Computed values

HSE06 on r2SCAN geometries predicts that an O atom (bonded to 2 In and 1 Zn; 3.89 Å from the defect) at an O vacancy holding two H (charge +2; as one H on metal and a hydroxyl; the missing O was bonded to 3 In and 1 Zn; nearest metals In at 2.1 Å, In at 2.2 Å, Zn at 2.7 Å, In at 2.7 Å and Zn at 2.9 Å) in amorphous In-Ga-Zn oxide (In:Ga:Zn = 3:1:1) (remark: such values missed their lab check; a learned potential made the glass) has a C_Q(¹⁷O) of 6.19 MHz.
LAK on r2SCAN geometries gives an O atom (bonded to 3 In at 2.04 to 2.12 Å) (the lower in coupling of 2 such) in amorphous In-Zn oxide (In:Zn = 2:1) (defect-free, quenched sample 3) (remark: such values missed their lab check; a learned potential made the glass) a C_Q(¹⁷O) of 1.39 MHz.
HSE06 on r2SCAN geometries gives an O atom (bonded to 3 Ga; 3.87 Å from the defect) at interstitial H (charge -1; as a hydroxyl; nearest metals Ga at 2.4 Å, Ga at 2.5 Å, Ga at 2.6 Å, Ga at 2.6 Å and Ga at 2.9 Å) in am-Ga2O3 (remark: such values missed their lab check; a learned potential made the glass; metals trap two of the electrons; includes a lasting rearrangement of the glass) a C_Q(¹⁷O) of 5.35 MHz.
r2SCAN gives an O atom (bonded to 2 In and 2 Zn; 3.42 Å from the defect) at interstitial H (charge -1; as a hydroxyl; nearest metals Zn at 2.5 Å, In at 2.7 Å, Zn at 2.7 Å, Zn at 2.8 Å and In at 3.1 Å) in a-InGaZnO (In:Ga:Zn = 2:1:3) (remark: such values missed their lab check; a learned potential made the glass; metals trap two of the electrons, and in HSE06 such forms are almost never as stable as charge +1; includes a lasting rearrangement of the glass) a C_Q(¹⁷O) of -3.61 MHz and an asymmetry parameter of the nuclear quadrupole interaction of 0.52.
r2SCAN with semicore states gives an O atom (bonded to 2 In and 1 Ga at 1.81 to 2.17 Å) in amorphous ternary oxide containing indium and gallium in a mole ratio of 2 to 1 (pristine structure from quench run 6) (remark: such values missed their lab check; a learned potential made the glass) a C_Q(¹⁷O) of 5.99 MHz.
HSE06 on r2SCAN geometries gives an O atom (bonded to 3 In and 1 Ga; 2.67 Å from the defect) at an O vacancy holding two H (charge 0; as two H on metals; the missing O was bonded to 2 In and 1 Ga; nearest metals Ga at 2.0 Å, In at 2.0 Å, In at 2.2 Å, Ga at 3.2 Å and Ga at 3.4 Å) in a-InGaZnO (In:Ga:Zn = 3:2:1) (remark: such values missed their lab check; a learned potential made the glass) a C_Q(¹⁷O) of 1.58 MHz.
r2SCAN with semicore states gives an O atom (bonded to 2 In and 1 Ga at 1.84 to 2.30 Å) in amorphous ternary oxide containing indium and gallium in a mole ratio of 1 to 2 (pristine structure from quench run 4) (remark: such values missed their lab check; a learned potential made the glass) a C_Q(¹⁷O) of -3.97 MHz.
LAK on r2SCAN geometries gives an O atom (bonded to 3 Ga; to 3 Ga and 1 Zn without the defect; 2.61 Å from the defect) at an O vacancy holding two H (charge +2; as one H on metal and a hydroxyl; the missing O was bonded to 3 Ga; nearest metals Ga at 1.6 Å, Ga at 2.6 Å, Ga at 3.0 Å, Ga at 3.3 Å and Ga at 3.3 Å) in amorphous ternary oxide containing gallium and zinc in a mole ratio of 5 to 1 (remark: such values missed their lab check; a learned potential made the glass) a C_Q(¹⁷O) of 5.52 MHz.